We ran ωB97M-V//ωB97X-D3(BJ) on the gas-phase ion-pair dissociation e⁻ + SiS2 → SiS⁺ + S⁻ + e⁻ (remark: not checked against measurements) and found that its thermochemical reaction threshold ΔE(0 K) is 11.46 eV.